[GGA-PBE] Ti3VO8 (P-4m2), +3% axial strain along [001] at fixed cross-section: maximum local spin moment = 0.988 μ_B, E(ε) − E(0) = 5.388 meV/atom, uniaxial normal stress (compression negative) = 5.130 GPa
[PET-OMat-S (machine-learned potential)] LiTaNCl (P-6m2): single-crystal elastic constant C11 = 253.5 GPa, single-crystal elastic constant C12 = 121.3 GPa, single-crystal elastic constant C13 = 9.75 GPa, single-crystal elastic constant C33 = 109.7 GPa, single-crystal elastic constant C44 = -10.86 GPa
[PBE+D3(BJ)] Ti2P2As3I3 (Cm): shortest As nearest-neighbour distance = 2.244 Å, longest As–neighbour distance in the first coordination sphere = 2.837 Å
[PET-OMat-S (machine-learned potential)] La2NiSnO6 (P4/mmm) (remark: without LO-TO splitting): top zone-centre optical mode = 773 cm⁻¹
[PBE+D3(BJ)] ScTaCl8 (P2) (remark: doubtful): harmonic mean of the directional hole effective masses = 2.147 m_e
[LDA] CaMgAsI (Pmm2), +2% biaxial strain in the (001) plane: calculated E_gap = 0.96 eV
[GGA-PBEsol] AlB4As5 (R3m): V/N = 15.2 Å3/atom
[r²SCAN] Li4SbTaO6 (C2): calculated E_gap = 3.30 eV